FeRuAlSi (space group F-43m) | r2SCAN | nearest neighbours (Fe–Al) 2.48 Å | nearest neighbours (Fe–Si) 2.48 Å | nearest neighbours (Ru–Al) 2.48 Å
χ-Fe5C2 | r2SCAN | nearest neighbours (Fe–C) 1.99 Å
Ca2PdO3 (space group Immm) | r2SCAN | nearest neighbours (Pd–O) 1.96 Å | nearest neighbours (Ca–O) 2.27 Å
La4AsP2Te (space group P2/m) | r²SCAN+rVV10 | nearest neighbours (La–P) 2.97 Å | nearest neighbours (La–As) 3.11 Å | nearest neighbours (La–Te) 3.20 Å
Y3Mg3IrPt2 (space group P-62m) | r2SCAN | nearest neighbours (Mg–Ir) 2.71 Å | nearest neighbours (Mg–Pt) 2.83 Å | nearest neighbours (Y–Ir) 2.96 Å
ZnIn3 (space group R-3m) | r2SCAN | nearest neighbours (Zn–In) 2.83 Å | nearest neighbours (In–In) 3.13 Å
YCuGa (space group P-6m2) | r2SCAN | nearest neighbours (Cu–Ga) 2.49 Å | nearest neighbours (Y–Ga) 3.06 Å
Li2PdPtH6 (space group R-3) | r2SCAN | nearest neighbours (Pt–H) 1.71 Å | nearest neighbours (Pd–H) 1.80 Å | nearest neighbours (Li–H) 2.37 Å
SrY2TiN4 (space group Cmcm) | r2SCAN | nearest neighbours (Ti–N) 1.87 Å | nearest neighbours (Y–N) 2.33 Å | nearest neighbours (Sr–N) 2.82 Å
Ti4NiInN2 (space group P-6m2) | r2SCAN | nearest neighbours (Ti–N) 2.07 Å | nearest neighbours (Ti–Ni) 2.60 Å | nearest neighbours (Ti–In) 2.97 Å
Tl2PmSmSe4 (space group P2/m) | r²SCAN+rVV10 | nearest neighbours (Sm–Se) 2.93 Å | nearest neighbours (Pm–Se) 2.94 Å | nearest neighbours (Tl–Se) 3.29 Å
Mn3Al5 (space group Cmmm) | r2SCAN | nearest neighbours (Mn–Al) 2.61 Å
HgCdNiF6 (space group P-31c) | r²SCAN+U | nearest neighbours (Ni–F) 2.01 Å | nearest neighbours (Cd–F) 2.25 Å | nearest neighbours (Hg–F) 2.30 Å
Li2Tl3InBr6 (space group C2/m) | r²SCAN+rVV10 | nearest neighbours (Li–Br) 2.62 Å | nearest neighbours (Tl–Br) 3.07 Å | nearest neighbours (In–Br) 3.17 Å
SrLaAuSe3 (space group Cmcm) | r²SCAN+rVV10 | nearest neighbours (Au–Se) 2.60 Å | nearest neighbours (La–Se) 3.02 Å | nearest neighbours (Sr–Se) 3.11 Å
NiRhIr2 (space group I-4m2) | r2SCAN | nearest neighbours (Ni–Ir) 2.65 Å | nearest neighbours (Rh–Ir) 2.65 Å
Hf5Au3 (space group P4/mmm) | r2SCAN | nearest neighbours (Hf–Au) 2.93 Å
K2FeGeO4 (space group I-4) | r²SCAN+U | nearest neighbours (Ge–O) 1.77 Å | nearest neighbours (Fe–O) 2.00 Å | nearest neighbours (K–O) 2.64 Å
MgPdAuSn (space group F-43m) | r2SCAN | nearest neighbours (Au–Sn) 2.85 Å | nearest neighbours (Mg–Pd) 2.85 Å
Rh5Pt12Ag (space group C2/m) | r2SCAN | nearest neighbours (Pt–Pt) 2.69 Å | nearest neighbours (Rh–Rh) 2.71 Å | nearest neighbours (Rh–Pt) 2.73 Å | nearest neighbours (Pt–Ag) 2.78 Å
V2WCr (space group P4/mmm) | r2SCAN | nearest neighbours (V–Cr) 2.58 Å | nearest neighbours (V–W) 2.64 Å
CaLaCuIn (space group F-43m) | r2SCAN | nearest neighbours (Ca–In) 3.27 Å | nearest neighbours (La–Cu) 3.27 Å
Ca2MgAg (space group Amm2) | r2SCAN | nearest neighbours (Mg–Ag) 2.81 Å | nearest neighbours (Ca–Ag) 3.30 Å | nearest neighbours (Ca–Mg) 3.31 Å
ScHf2TiN4 (space group P2/m) | r2SCAN | nearest neighbours (Hf–N) 2.22 Å | nearest neighbours (Ti–N) 2.22 Å | nearest neighbours (Sc–N) 2.23 Å